First-principles data

Q: What does harmonic transition-state theory on RPBE//rev-vdW-DF2 give for the MoCl4* + Si* → MoCl3* + SiCl* step on Si-terminated tetragonal MoSi2(112) bearing a Si precoverage of 16.9 atoms per nm² (slab cell with a surface area of 1.24 nm²) (remark: the surface itself rearranges; the layer rearranges into a lower form than its reference; the layer has a lower arrangement that the search missed; may be too fast, as any rise to the separated fragments isn't counted)?
A: The log10 of the forward rate constant in site⁻¹ s⁻¹ at 200 °C and unit coverages is 11.0, the log10 of the forward rate constant in site⁻¹ s⁻¹ at 300 °C and unit coverages is 11.4 and the log10 of the forward rate constant in site⁻¹ s⁻¹ at 400 °C and unit coverages is 11.7.

Task: estimate the r2SCAN on r2SCAN+rVV10 geometries result for a surface N atom (bonded to 2 Ta, and to P of the adsorbate; 0.9 Å above the adsorbate-free surface's top heavy atom) beside reacted PCl3 (split into P (on N and Ta) and 3 × Cl (on Ta)) on clean c-TaN(100) with a distorted structure (θ = 0.65 nm⁻²) (remark: the thin slab distorts; the surface is metastable, as it has a lower form; other products may be lower).
Answer: initial-state Bader charge of N (no core hole) -1.63 e and N Bader charge (core-hole state, incl. hole charge) -1.39 e

Task: estimate the rev-vdW-DF2 result for an ordered monolayer of the phosphonic acid C6H7O3P (R-PO(OH)2 → RPO3H* + ½ H2, R = phenyl) on bare CoSi2(111), ending in a Si-Co-Si trilayer (4.1 molecules per nm², 2 per cell) (remark: not checked against measurements; a proton has passed between the heads, so the equation gives their average form; includes a rearrangement of the surface).
Answer: reaction energy per molecule relative to the uncoated surface and gas-phase molecules (negative = favorable) -2.37 eV and monolayer formation energy per unit area from the uncoated surface and the gas (negative if favourable) -9.7 eV/nm²

Q: What does transition-state theory with Eckart tunneling on ωB97M-V//ωB97X-D3(BJ) (ωB97X-V for some structures) give for the reaction of WHCl4 with H2 to form WH2Cl3 and HCl in the gas phase (remark: this method missed its lab check on rates; strong spin-orbit coupling is left out)?
A: The log10(k∞/cm³ molecule⁻¹ s⁻¹) at 100 °C is -24.9, the log10(k∞/cm³ molecule⁻¹ s⁻¹) at 200 °C is -22.1, the log10(k∞/cm³ molecule⁻¹ s⁻¹) at 300 °C is -20.4 and the log10(k∞/cm³ molecule⁻¹ s⁻¹) at 400 °C is -19.1.

Task: estimate the HSE06 result for H_i near the SiO2/4H-SiC(1-100) interface (1.8 Å from interface 2 in a-SiO2, bonded to 1 O for q = +1 and to 1 O for q = -1) (remark: one site in one model; involves a charge that breaks a bond of the interface's own; the H stays a proton, with its electrons on the stack's own atoms; this method missed its lab check).
Answer: vertical 0 → -1 trap level referenced to the VBM of 4H-SiC 2.52 eV, lattice relaxation energy following the vertical 0 → -1 transition 1.02 eV, vertical -1 → 0 trap level referenced to the VBM of 4H-SiC 0.63 eV, lattice relaxation energy following the vertical -1 → 0 transition 0.88 eV and mass-weighted atomic displacement on charge capture or emission, ΔQ (0/-1) 2.3 amu^½ Å

Task: estimate the r2SCAN+rVV10 result for the etch step ClF3(g) → ClF (on 1 As) + 2 F (each on 1 Ga) (ClF3 breaking its Cl-F bond) on adsorbate-free GaAs(110) (A_cell = 1.35 nm²) (remark: a lower product lies off this path; charges from the smooth valence density).
Answer: Bader charge summed over all atoms from the incoming gas in the adsorbed-product configuration -1.39 e

Q: What does HSE06 (partly with r2SCAN force constants) + T-matrix and Boltzmann transport give for substitutional titanium on the indium site in indium(III) nitride ([defect] = 1×10²⁰ cm⁻³, q = +1, ignoring scattering from mobile carriers) (remark: the same calculation in r2SCAN missed its lab check on dopants that give free carriers; from a small supercell, whose images affect the defect strongly)?
A: The mode-averaged phonon scattering rate at 0.5 THz due solely to defect-induced mass disorder is 0.0060 ns⁻¹, the mode-averaged phonon scattering rate at 1 THz due solely to defect-induced mass disorder is 0.092 ns⁻¹, the mode-averaged phonon scattering rate at 1.5 THz due solely to defect-induced mass disorder is 0.45 ns⁻¹, the mode-averaged phonon scattering rate at 2 THz due solely to defect-induced mass disorder is 1.4 ns⁻¹, the mode-averaged phonon scattering rate at 3 THz due solely to defect-induced mass disorder is 13 ns⁻¹ and the mode-averaged phonon scattering rate at 4 THz due solely to defect-induced mass disorder is 34 ns⁻¹.

Task: estimate the r²SCAN result for beta-Ga2O3 (C2/m) containing 1.6×10²¹ rhenium atoms per cubic centimeter in place of 4.17% of its gallium atoms (neutral impurity under periodic boundary conditions, site surrounded by 6 O, site-symmetry group m (Cs), cell held at the undoped r2SCAN lattice, without spin-orbit coupling) (remark: not checked against measurements; dopant states pin the Fermi level, so the carrier count is an estimate).
Answer: Re contribution to the conduction band minimum 3.4 % and CBM spin splitting (minority − majority) 0.000 eV

Q: What does r²SCAN give for an extra F atom in amorphous Hf41Si11N48 (mean over cells, at the most stable site) (remark: a most stable site has a host atom moved to another place, and a lower one may have been missed; a learned potential made the glass)?
A: The nearest-neighbour distance of F is 2.08 Å and the coordination of F is 2.

Q: What does r²SCAN give for Si on Ga's site with added H near the interface of pseudomorphic Al0.25Ga0.75N on GaN(0001) (4.2 Å into the Al0.25Ga0.75N from interface 1, the Ga face, (0001), of GaN against Al0.25Ga0.75N) (remark: one site in one model; one charge is only metastable; the passivant doesn't stay bonded at the defect; its depth differs with its charge; the same calculation in HSE06 missed its lab check)?
A: The Et − Ev (+2/+1), GaN is 2.85 eV.

Task: estimate the transition-state theory on RPBE//r2SCAN+rVV10 result for the etch step (*Ge)GeH2F + HF(g) → *GeH + GeH2F2(g) (HF breaking the last Ge-Ge back bond) on H-terminated Ge(111) (one H per surface Ge atom) (A_cell = 1.25 nm²) (remark: r2SCAN+rVV10 missed its lab check on barriers).
Answer: log10 of the rate of passage through the TS in s⁻¹ per free site from the gas-phase reactant at 1 Torr and 25 °C -23.6, log10 of the rate of passage through the TS in s⁻¹ per free site from the gas-phase reactant at 1 Torr and 250 °C -12.3, log10 of the rate of passage through the TS in s⁻¹ per free site from the gas-phase reactant at 1 Torr and 600 °C -6.2 and base-10 logarithm of the first-order rate constant in s⁻¹ for reaction of the adsorbed reactant at 25 °C -15.8

Q: What does HISS give for a nitrogen vacancy in h-boron nitride (total magnetization (μB): 0 for q = +1, 1 for q = 0) (remark: such values missed their lab check)?
A: The vertical luminescence energy for conduction-band electron capture, initial defect charge +1 is 1.68 eV, the E_abs for electron photoemission to the conduction band from q = 0 (vertical) is 3.50 eV, the vertical emission energy for radiative capture of a hole by the defect in charge state 0 is 2.76 eV and the vertical optical ionization energy, hole to the valence band, initial charge state +1 is 4.58 eV.

Q: What does r2SCAN molecular dynamics give for one impact of a neutral 25 eV Ar atom on clean Si(100) surface with the p(2×2) buckled-dimer reconstruction (incident 30° off normal, on a line 0.69 Å from Si at the top and 1.27 Å from Si 1.4 Å below the top, slab at 0 K, depth measured down from the highest host atom, negative above it) (remark: one trajectory, not a mean)?
A: The projectile depth at 51.6 fs is 0.24 Å, the projectile depth at 80.2 fs is 0.78 Å, the projectile depth at 143.5 fs is 0.32 Å, the projectile depth at 212.5 fs is -1.24 Å and the projectile depth at 260.5 fs is -2.34 Å.

Q: What does HSE06 give for Al on La's site next to a vacancy of O in hexagonal La2O3 (P-3m1) (charge +1, spin 1/2, on the O site with 6 La at a mean 2.73 Å, about Cs symmetry, nucleus: La with 6 O at 2.34 to 2.77 Å, 3.89 Å from the atom with the most spin, mean of 2 alike) (remark: the isotropic part lacks core polarization)?
A: The isotropic part of the ¹³⁹La hyperfine tensor is 190 MHz and the b(¹³⁹La) (A∥ = a_iso + 2b) is 24.1 MHz.

Q: What does r2SCAN+rVV10//rev-vdW-DF2 give for chd adsorbed on Mo(110) precovered with 8.0 Cl per nm² (1.12 nm² cell, chd: 1,3-cyclohexadiene) (remark: the same calculation in rev-vdW-DF2 missed its lab check on clean surfaces)?
A: The E_ads (negative if bound) is -0.44 eV.

Q: What does HSE06 at r2SCAN's lattice give for Si on Ge's site next to a vacancy of Ge in rutile GeO2 (P42/mnm) (charge -2, C1 symmetry, atom: the defect's Si, with 6 O as neighbours)?
A: The highest single-atom vibrational wavenumber with all other atoms frozen is 555 cm⁻¹.